In3FeSc3Ge2 (P31m, No. 157), neutral Sc on the Ge site, 27-atom cell by DFT (r2SCAN) -> mean outward shift of the defect site's first shell of neighbours 0.084 Å, largest shift of a host atom 0.362 Å